Computed values

Crystal, Space group, Method, Remark, Bulk modulus [GPa]
V2MoCr, "Fm-3m, No. 225", r²SCAN, -, 234
BaLi3, Pmmm, GGA-PBEsol, -, 11
Zn2Si2PSb3, "C2, No. 5", GGA-PBEsol, -, 64
Mn2SnTe4, "Cmmm, No. 65", GGA-PBEsol, not the ground state, 45